Computed values

* orthorhombic Ta4Mo2ZnSn (Pmmm, No. 47): DFT-r2SCAN volumetric mass density 13.30 g cm⁻³, cohesive energy 5.96 eV per atom, Fermi-level density of states 0.998 per eV per atom
* monoclinic NaVO2F2 (P2_1, No. 4): DFT-r2SCAN volumetric mass density 3.15 g cm⁻³, formation energy with respect to competing phases -27 meV per atom, cohesive energy 5.02 eV per atom
* orthorhombic LaPSe2S2 (Pnnm, No. 58): r2SCAN+rVV10 volumetric mass density 4.14 g cm⁻³, formation energy with respect to competing phases 29 meV per atom, cohesive energy 4.41 eV per atom
* tetragonal Na2Ta2O5F2 (I4_1md, No. 109): DFT-r2SCAN volumetric mass density 6.08 g cm⁻³, formation energy with respect to competing phases 22 meV per atom, cohesive energy 6.15 eV per atom [experiment: Na2Ta2O5F2 (β, C2/m): density 6.02 g/cm³ (direct density measurement)]
* monoclinic Cs2Ti3O7 (C2/c, No. 15): r2SCAN+rVV10 volumetric mass density 3.73 g cm⁻³, cohesive energy 6.04 eV per atom
* Ca3Pt2AuAs3 (P-6m2): r2SCAN+rVV10 volumetric mass density 8.04 g cm⁻³, formation energy with respect to competing phases 19 meV per atom, cohesive energy 4.61 eV per atom, Fermi-level density of states 0.45 per eV per atom
* tetragonal YThP2 (P4/nmm, No. 129): DFT-r2SCAN volumetric mass density 6.56 g cm⁻³, cohesive energy 6.01 eV per atom, Fermi-level density of states 0.344 per eV per atom
* orthorhombic Na8PdBi7Sb2 (Pmma, No. 51): r2SCAN+rVV10 volumetric mass density 6.91 g cm⁻³, formation energy with respect to competing phases 38 meV per atom, cohesive energy 2.41 eV per atom, Fermi-level density of states 0.36 per eV per atom
* tetragonal Cd6Nb6O19Se2 (I-42d, No. 122): DFT-r2SCAN volumetric mass density 6.12 g cm⁻³, formation energy with respect to competing phases 32 meV per atom, cohesive energy 5.42 eV per atom
* tetragonal Li2SrSiS4 (I-42m, No. 121): DFT-r2SCAN volumetric mass density 2.61 g cm⁻³, formation energy with respect to competing phases -25 meV per atom, cohesive energy 4.26 eV per atom [experiment: density 2.661 g/cm³ (tetragonal, X-ray density)]
* Sr2Rh3As (R-3m): DFT-PBE volumetric mass density 8.01 g cm⁻³, formation energy with respect to competing phases 10 meV per atom, cohesive energy 4.41 eV per atom, Fermi-level density of states 0.53 per eV per atom
* rhombohedral perovskite KNbO3: DFT-r2SCAN volumetric mass density 4.59 g cm⁻³, cohesive energy 5.94 eV per atom [experiment: KNbO3 (orthorhombic, Amm2): density 4.621 g/cm³ (single crystal)]
* YAuAs2 (P4/nmm): r2SCAN+rVV10 volumetric mass density 8.98 g cm⁻³, cohesive energy 4.41 eV per atom, Fermi-level density of states 0.216 per eV per atom
* tetragonal CaYPd4Au2 (P4/mmm, No. 123): DFT-r2SCAN volumetric mass density 11.14 g cm⁻³, cohesive energy 4.46 eV per atom, Fermi-level density of states 0.169 per eV per atom
* tetragonal LiAlSi (P4/nmm, No. 129): DFT-PBE volumetric mass density 1.93 g cm⁻³, formation energy with respect to competing phases 74 meV per atom, cohesive energy 3.35 eV per atom, Fermi-level density of states 0.17 per eV per atom
* orthorhombic Y3Tc2Ge3 (Cmcm, No. 63): DFT-PBEsol volumetric mass density 7.12 g cm⁻³, Fermi-level density of states 0.82 per eV per atom